First-principles data

r2SCAN and r2SCAN+rVV10 gives ordered SnSe0.5S0.5 (space group Pmn2_1) a highest polar longitudinal frequency of 295 cm-1. r2SCAN predicts that Na2MgSn (space group P6_3/mmc) has a highest polar longitudinal frequency of 254 cm-1. r2SCAN predicts that Ga2TiO5 (space group P2_1) has a highest polar longitudinal frequency of 873 cm-1. r2SCAN+U and HSE06 gives Mg2FeO4 (space group Cmmm) a highest polar longitudinal frequency of 741 cm-1. r2SCAN and r2SCAN+rVV10 gives LaTeCl (space group P4/nmm) a highest polar longitudinal frequency of 247 cm-1. r2SCAN gives Ca2TeO5 (space group C2/c) a highest polar longitudinal frequency of 786 cm-1. r2SCAN predicts that Zn2TiO4 (space group Fd-3m) has a highest polar longitudinal frequency of 783 cm-1. r2SCAN gives K2PbO2 (space group P-1) a highest polar longitudinal frequency of 540 cm-1. r2SCAN and r2SCAN+rVV10 gives WMo2Te6 (space group P3m1) a highest polar longitudinal frequency of 293 cm-1. r2SCAN and r2SCAN+rVV10 gives KCuTe (space group P6_3/mmc) a highest polar longitudinal frequency of 194 cm-1. r2SCAN and r2SCAN+rVV10 predicts that NaPrTe2 (space group Fd-3m) has a highest polar longitudinal frequency of 177 cm-1. r2SCAN predicts that SrMgSF2 (space group P4mm) has a highest polar longitudinal frequency of 462 cm-1. As measured, In0.5Ga0.5P (R3m) has a zone-centre LO phonon of 380 cm⁻¹ (film, GaP-like LO mode, spontaneously ordered alloy, approximate, Raman scattering). r2SCAN gives chalcopyrite In0.5Ga0.5P a highest polar longitudinal frequency of 385 cm-1. r2SCAN and r2SCAN+rVV10 predicts that gamma-In2Se3 (space group P6_1) has a highest polar longitudinal frequency of 241 cm-1. r2SCAN predicts that YCuZnAs2 (space group P3m1) has a highest polar longitudinal frequency of 238 cm-1. r2SCAN and r2SCAN+rVV10 predicts that ordered In0.5Al0.5Sb (space group I-42d) has a highest polar longitudinal frequency of 320 cm-1.